First-principles data

At the PBEsol level, AlBInP3 (space group #8) ([010] axis strained uniaxially by +1.2%) shows a maximum distance from Al to its first-shell neighbors of 2.370 Å and a strain averaged over the two transverse directions of -0.229 %.

According to r2SCAN, HfMgPtZn (space group #216) has a mean atomic volume of 16.9 Å³/atom.